RPBE gives Rh diffusion along the (10-11)[1-210] symmetric tilt grain boundary in hcp Ru (remark: the same calculation in r2SCAN missed its lab check) a substitutional rhodium energy relative to the most stable rhodium state there of 0.00 eV and an energy of the Rh–vacancy pair on the Ru lattice sites above the Rh ground-state configuration there of 1.75 eV.